vdW-DF2 predicts that adsorbed Cl atom on the bare (111) surface of silver (θ = 0.87 nm⁻²) has a shortest adsorbate–surface Cl–Ag distance of 2.73 angstrom.